## TaP (Fdd2)
PBE results
V/N: 15.9 Å^3/atom

## In3N2As (P3m1)
PET-OMAD-S (machine-learned potential) results
V/N: 19.1 Å^3/atom

## GaSb
PBEsol results
V/N: 28.6 Å^3/atom

## NaN3 (R-3m)
r2SCAN results
V/N: 14.2 Å^3/atom